rVV10 predicts that ordered WS0.75Se1.25 (space group P3m1) (biaxially strained by -2.4% in the (0001) plane) has a strain energy per atom of 17.70 meV/atom and a mean biaxial stress (tension positive) of -6.056 GPa.